First-principles data

According to DFT-HSE06, the (100) surface of Fe2Ge [I4/mmm] (7.6 Å film) (remark: doubtful: it includes the strain energy of another functional's geometry) has a γ_surf of 1.41 J/m2. At the HISS level, NaMg2AlS4 (100) [#121] (film thickness 12.0 Å) (remark: doubtful: it includes the strain energy of another functional's geometry) shows a γ_surf of 0.80 J/m2. According to vdW-DF-C09, FeCo5 (110) [#123] (film thickness 3.5 Å) (remark: doubtful: it includes the strain energy of another functional's geometry) has a γ_surf of 3.40 J/m2. At the DFT-HSE06 level, LaYBi2 (11-20) [#166] (film thickness 6.8 Å) (remark: doubtful: it includes the strain energy of another functional's geometry) shows a γ_surf of 1.02 J/m2. According to DFT-PBEsol, Sr6RhGa2 (10-10) [#189] (film thickness 7.6 Å) has a γ_surf of 0.54 J/m2. At the GAM level, the (110) surface of MgTaIrZn [F-43m] (13.3 Å film) (remark: doubtful: it includes the strain energy of another functional's geometry) shows a γ_surf of 2.11 J/m2. According to DFT-r2SCAN, the (11-20) surface of RaWF6 [R-3m] (7.6 Å film) has a γ_surf of 0.30 J/m2. At the DFT-PBEsol level, Au6Cu7 (10-11) [#166] (film thickness 4.2 Å) shows a γ_surf of 1.35 J/m2. At the DFT-HSE06 level, CaYRh2 (110) [#123] (film thickness 9.5 Å) (remark: doubtful: it includes the strain energy of another functional's geometry) shows a γ_surf of 1.23 J/m2. According to PET-OMAD-S (machine-learned potential), HfRuSi (100) [#62] (film thickness 6.4 Å) has a γ_surf of 2.60 J/m2. At the LDA (VWN) level, In3Al2AsSb4 (100) [#119] (film thickness 8.9 Å) (remark: doubtful: it includes the strain energy of another functional's geometry) shows a γ_surf of 0.56 J/m2. At the PET-OMat-S (machine-learned potential) level, MgNi2In4 (11-20) [#166] (film thickness 10.7 Å) shows a γ_surf of 0.75 J/m2.